Calculated properties

Au₂In₄Pb (I4mm) was studied in DFT-LDA (remark: doubtful: it includes the strain energy of another functional's geometry), where its ΔE_f equals 0.0 eV atom⁻¹.
Within DFT (PBEsol), wilkmanite (Ni₃Se₄) (C2/m) is found to have a ΔE_f of -0.3 eV atom⁻¹.
Within BEEF-vdW, Co₂NiPd (P2₁/m) (remark: doubtful: it includes the strain energy of another functional's geometry) is found to have a ΔE_f of 0.1 eV atom⁻¹.
Within DFT (r2SCAN), Au₂In (C2/m) is found to have a ΔE_f of -0.2 eV atom⁻¹.
Pt₄NiCd (P4/mmm) was studied in DFT (r2SCAN), where its ΔE_f equals -0.2 eV atom⁻¹.
Within SevenNet-l3i5 (machine-learned potential), Co₄Ni₃Cu (P2/m) is found to have a ΔE_f of 0.0 eV atom⁻¹.
Within DFT (PBEsol), Ti₆Nb₃FeCo₂ (Cmmm) is found to have a ΔE_f of -0.2 eV atom⁻¹.
Within vdW-DF-C09, Zr₄WC₄ (I4/m) is found to have a ΔE_f of -0.8 eV atom⁻¹.
Within PET-OMat-S (machine-learned potential), Sr₄MgS₅ (I4/mmm) is found to have a ΔE_f of -1.9 eV atom⁻¹.
Within DFT (PBEsol), CaFeAs2O6 (R3) is found to have a ΔE_f of -1.5 eV atom⁻¹.
Within AM05, In2GaBP4 (I-42m) (remark: doubtful: it includes the strain energy of another functional's geometry) is found to have a ΔE_f of -0.1 eV atom⁻¹.
rhombohedral BiAlO₃ was studied in RPA@r²SCAN, where its ΔE_f equals -2.3 eV atom⁻¹.
Within SCAN+rVV10, Sr₂PtH₄ (I4/mmm) is found to have a ΔE_f of -0.7 eV atom⁻¹.
LaVSe₄ (I4₁/a) was studied in WC, where its ΔE_f equals -1.0 eV atom⁻¹.
SrPdFeP₂ (F222) was studied in DFT (r2SCAN) (remark: doubtful: it includes the strain energy of another functional's geometry), where its ΔE_f equals -0.8 eV atom⁻¹.
ordered Hf₀.₂Ti₀.₈N (I4/mmm) was studied in hybrid DFT (HSE06), where its ΔE_f equals -1.8 eV atom⁻¹.
C₃₆H₃₀S₆ (P-1) was studied in r²SCAN+D3(BJ), where its ΔE_f equals 0.0 eV atom⁻¹.
Hf2TaWC4 (C2/m) was studied in DFT (r2SCAN), where its ΔE_f equals -0.8 eV atom⁻¹.
SbGa₂Al₄P₇ (Imm2) was studied in PET-OMAD-S (machine-learned potential), where its ΔE_f equals -0.3 eV atom⁻¹.
Within DFT-LDA, Sc₅In₃ (Cmmm) (remark: doubtful: it includes the strain energy of another functional's geometry) is found to have a ΔE_f of -0.4 eV atom⁻¹.
Mo₂Co₃Al (P4/mmm) was studied in PET-OMat-S (machine-learned potential), where its ΔE_f equals -0.2 eV atom⁻¹.
Within DFT (r2SCAN), CaNiO (P42/mmc) is found to have a ΔE_f of -1.6 eV atom⁻¹.
VTa₂Si₂ (P4/mbm) was studied in DFT (PBEsol), where its ΔE_f equals -0.6 eV atom⁻¹.
Within DFT (r2SCAN), SnSeTe (I2₁2₁2₁) is found to have a ΔE_f of -0.3 eV atom⁻¹.
Within PET-OMAD-S (machine-learned potential), NbMo (Cmmm) is found to have a ΔE_f of -0.1 eV atom⁻¹.
CdHg3Te4 (I-42m) was studied in SevenNet-0 (machine-learned potential), where its ΔE_f equals -0.3 eV atom⁻¹.
Within DFT (PBEsol), TiTaWCo (F-43m) is found to have a ΔE_f of -0.2 eV atom⁻¹.
PrMgPO (R-3m) was studied in MACE-MPA-0 (machine-learned potential), where its ΔE_f equals -2.0 eV atom⁻¹.
In₃GaAl₂Sb₆ (Cm) (Cm order with 50% unlike pairs) was studied in DFT (r2SCAN), where its ΔE_f equals -0.2 eV atom⁻¹.
Within SevenNet-0 (machine-learned potential), MnPdTe (R3m) is found to have a ΔE_f of -0.2 eV atom⁻¹.
Ti2MoNi (P4/mmm) was studied in hybrid DFT (HSE06), where its ΔE_f equals -0.2 eV atom⁻¹.
FrK₂Hg₃Sb₂ (R-3m) was studied in DFT (r2SCAN), where its ΔE_f equals -0.2 eV atom⁻¹.